{"formula": "Al6NP5", "sg": "P3m1", "xc": "PET-MAD-S 1.6 (machine-learned potential)", "volume [Å³ per atom]": 18.7}